Calculated properties

Within LDA, Pb_In in rock-salt indium phosphide (Fm-3m) (substitution level 1/16) (remark: doubtful) is found to have an average DOS within approximately ±0.4 eV of the Fermi level of 0.470 states/eV per atom.
the Ba-In-Al compound BaIn2Al2 (Imm2) was studied in RPBE, where its average DOS within approximately ±0.4 eV of the Fermi level equals 0.287 states/eV per atom.
B_N (site 1 of 3) in tungsten molybdenum nitride W4MoN5 (P-6m2) (substitution level 1/20) was studied in optB88-vdW (remark: doubtful: the cells may differ in a second way, such as a distortion that only some of them made, so their differences needn't come from the stated change), where its average DOS within approximately ±0.4 eV of the Fermi level equals 0.496 states/eV per atom.
Within vdW-DF-C09, B_C (site 2 of 2) in hafnium tantalum carbide HfTa2C3 (Immm) (x_B = 16.7%) is found to have an average DOS within approximately ±0.4 eV of the Fermi level of 0.272 states/eV per atom.
Ge_As in silver arsenide (P6_3cm) (substitution level 1/6) was studied in GGA-PBEsol, where its average DOS within approximately ±0.4 eV of the Fermi level equals 0.230 states/eV per atom.
As_N (next to 4 Hf and 2 Ti) in hafnium titanium nitride HfTiN2 (P4/mmm) (x_As = 25%) was studied in r²SCAN, where its average DOS within approximately ±0.4 eV of the Fermi level equals 0.527 states/eV per atom.
Within rVV10, Nb_Ta in bcc tantalum (substitution level 1/32) is found to have an average DOS within approximately ±0.4 eV of the Fermi level of 1.241 states/eV per atom.
SrPd2As2 (P4/mmm) was studied in r²SCAN, where its average DOS within approximately ±0.4 eV of the Fermi level equals 0.362 states/eV per atom.
Within PBE+D3(BJ), Fe_Mo in niobium tungsten molybdenum sulfide Nb2WMoS8 (Pmm2) (substitution level 1/4) (remark: doubtful) is found to have an average DOS within approximately ±0.4 eV of the Fermi level of 0.346 states/eV per atom.
Within GGA-PBEsol, As substituting for Ga (next to 7 Ga) in Sn2GeGa5 (P3m1) (5% As) (remark: doubtful: differences from other cells or methods may come from unequal k-meshes, smearings or other settings) is found to have an average DOS within approximately ±0.4 eV of the Fermi level of 0.388 states/eV per atom.
Neutral Au_Li (next to 4 Ge and 4 Li) in lithium gold germanide Li2AuGe (F-43m) (32 atoms per supercell) was studied in r²SCAN, where its average DOS within approximately ±0.4 eV of the Fermi level equals 0.225 states/eV per atom.
the Sc-Nb-Re compound ScNb3Re2 (Cm) was studied in r²SCAN, where its average DOS within approximately ±0.4 eV of the Fermi level equals 0.507 states/eV per atom.
Ga4Li4Si3Ge (P-43m) was studied in GGA-PBEsol, where its average DOS within approximately ±0.4 eV of the Fermi level equals 0.052 states/eV per atom, its isotropic shear modulus μ (Hill approximation) equals 44.65 GPa, its Hill-averaged Young's modulus equals 108.1 GPa, its highest phonon frequency at q = 0 for the cell used in the calculation equals 356.0 cm^-1, its LiGaSi–LiGaGe mixing energy (F-43m endmembers as reference) equals 1.044 meV per atom and its VRH Poisson's ratio equals 0.210.
Within r²SCAN+rVV10+SOC, a neutral C interstitial in Zr3C2 (R-3c) (30-atom cell) is found to have an average DOS within approximately ±0.4 eV of the Fermi level of 0.475 states/eV per atom.
Neutral V_Pt in L11 CuPt (R-3m) (32 atoms per supercell) was studied in GGA-PBE, where its average DOS within approximately ±0.4 eV of the Fermi level equals 0.562 states/eV per atom.
Within GGA-PBEsol, the Li-Cd-Pd compound Li2CdPd (Fm-3m) is found to have an average DOS within approximately ±0.4 eV of the Fermi level of 0.320 states/eV per atom.
Within LDA (VWN), HfTi2CN2 (Immm) (biaxially strained by -0.8% in the ordered crystal's own (100) plane) is found to have an average DOS within approximately ±0.4 eV of the Fermi level of 0.321 states/eV per atom.
the cadmium copper oxide CdCu3O4 (P3m1) was studied in PBE+D3(BJ), where its average DOS within approximately ±0.4 eV of the Fermi level equals 0.909 states/eV per atom, its spin polarization ratio near the Fermi energy equals -17.81 % and its highest spin magnetic moment among all atomic sites equals 0.362 Bohr magnetons.
Within MS2, In_Ge in GeFe2O4 (I4_1/amd) (substitution level 1/4) is found to have an average DOS within approximately ±0.4 eV of the Fermi level of 0.276 states/eV per atom, a spin polarization ratio near the Fermi energy of -97.74 %, a total spin moment per cell of 33.02 Bohr magnetons and a highest spin magnetic moment among all atomic sites of 3.698 Bohr magnetons.
barium iron niobate (P4/mmm) was studied in LDA (remark: not the ground state), where its average DOS within approximately ±0.4 eV of the Fermi level equals 0.234 states/eV per atom, its spin polarization ratio near the Fermi energy equals -36.03 % and its highest spin magnetic moment among all atomic sites equals 3.038 Bohr magnetons.
Within r²SCAN, neutral V_W in W-Pt compound WPt2 (Immm) (27 atoms per supercell) is found to have an average DOS within approximately ±0.4 eV of the Fermi level of 0.553 states/eV per atom.
O_N (next to 3 Al and 3 Nb) in niobium aluminum nitride Nb2AlN3 (C2/m) (substitution level 1/18) was studied in GGA-PBE, where its average DOS within approximately ±0.4 eV of the Fermi level equals 0.316 states/eV per atom.
Within r²SCAN, Ge5Sn7 (Pmm2) (remark: doubtful) is found to have an average DOS within approximately ±0.4 eV of the Fermi level of 0.072 states/eV per atom.
Ni2Pd2RuPtSi3 (Amm2) was studied in GGA-PBE, where its average DOS within approximately ±0.4 eV of the Fermi level equals 0.457 states/eV per atom.
Within RPBE, neutral Vac_O (next to 2 Ti and 1 V) in titanium vanadium oxide TiVO4 (Cmmm) (24 atoms per supercell) is found to have an average DOS within approximately ±0.4 eV of the Fermi level of 0.458 states/eV per atom, a spin polarization ratio near the Fermi energy of 91.62 %, a total spin moment per cell of 5.998 Bohr magnetons and a highest spin magnetic moment among all atomic sites of 1.443 Bohr magnetons.
A neutral Zr interstitial in ZrTiSe4 (P2/m) (under +2.4% of biaxial strain in the (100) plane, 24-atom cell) was studied in r²SCAN, where its average DOS within approximately ±0.4 eV of the Fermi level equals 0.429 states/eV per atom.
Within GGA-PBEsol, HfZrN (Cmmm) is found to have an average DOS within approximately ±0.4 eV of the Fermi level of 0.474 states/eV per atom.
Within GGA-PBE, neutral Ta_Nb in tantalum niobium carbide TaNbC (P3m1) (27 atoms per supercell) is found to have an average DOS within approximately ±0.4 eV of the Fermi level of 0.340 states/eV per atom.
Within r²SCAN, neutral V_C in Hf3CN2 (P2_1/m) (24 atoms per supercell) is found to have an average DOS within approximately ±0.4 eV of the Fermi level of 0.259 states/eV per atom.
Ag_Au (next to 2 Cu and 6 Sn) in Au-Cu-Sn compound Au2CuSn3 (P-3m1) (x_Ag = 25%) was studied in optB88-vdW, where its average DOS within approximately ±0.4 eV of the Fermi level equals 0.346 states/eV per atom.
Within PBE+D3(BJ), neutral V_Te in ZrHf2S5Te (P3m1) (36 atoms per supercell) is found to have an average DOS within approximately ±0.4 eV of the Fermi level of 0.259 states/eV per atom.
Pt6SiGe2 (P-6) was studied in BLYP, where its average DOS within approximately ±0.4 eV of the Fermi level equals 0.217 states/eV per atom.